Calculated properties

Compound & System & Theory & Remark & Thermochemical threshold Eth(0 K) [eV] \\
\hline
the gas-phase dissociative ionization e⁻ + WF6(thf) → WF5(thf)⁺ + F + 2 e⁻ & thf: tetrahydrofuran & PBE0-D3(BJ)//ωB97X-D3(BJ) & not checked against measurements & 11.28 \\
gas-phase dissociative electron attachment e⁻ + AcOtBu → tBu⁻ + OAc & parent molecule: tert-butyl acetate & CCSD(T)//ωB97X-D3(BJ) & not checked against measurements & 3.85 \\
gas-phase dissociative electron attachment e⁻ + Mg(OEt)2 → Mg(OEt) + OEt⁻ & - & CCSD(T)//ωB97X-D3(BJ) & not checked against measurements & 2.50 \\
the gas-phase dissociative ionization e⁻ + CoF(iPr-amd) → CoF + iPr-amd⁺ (rearranged) + 2 e⁻ & iPr-amd: N,N'-diisopropylacetamidinato & ωB97M-V//ωB97X-D3(BJ) & not checked against measurements; a ground state's spin is unsure; spin-contaminated & 9.54 \\